- AsLuNi (Cmcm): DFT-PBE net spin moment 0.00 Bohr magnetons per atom
- CaO2RuS (P4/mmm): DFT-r2SCAN (remark: doubtful) net spin moment 0.18 Bohr magnetons per atom
- Mn2SeSO8 (Amm2), -1% biaxial strain in the (001) plane: PBE+U net spin moment 0.83 Bohr magnetons per atom
- BaMnAsBi (I4/mmm): DFT-HSE06 net spin moment 0.00 Bohr magnetons per atom
- CoNi2Cu (P-6m2): DFT-r2SCAN net spin moment 0.81 Bohr magnetons per atom
- Eu2Mn2Zn3Sb (Cmcm): PBE+U net spin moment 0.89 Bohr magnetons per atom
- CrNaO4Si (P2_13): PBE+U net spin moment 0.43 Bohr magnetons per atom
- murdochite-type MnNi6O8 (Fm-3m), -1.5% uniaxial deformation along [110], cell otherwise fixed: DFT-PBE (remark: not the ground state) net spin moment 0.89 Bohr magnetons per atom
- MnNiO7V2 (C2): DFT-HSE06 net spin moment 0.64 Bohr magnetons per atom
- rutile manganese dioxide: DFT-PBE (remark: not the ground state) net spin moment 1.00 Bohr magnetons per atom
- L12 Pd3Fe (Pm-3m): WC net spin moment 1.07 Bohr magnetons per atom [experiment: saturation moment per atom 1.1 μB (Cu3Au type, polycrystal, atomically ordered, extrapolated to 0 K, magnetisation)]
- Ca3Mn2O7 (Cmc21), +3% uniaxial strain along [001], other dimensions held: DFT-PBEsol net spin moment 0.50 Bohr magnetons per atom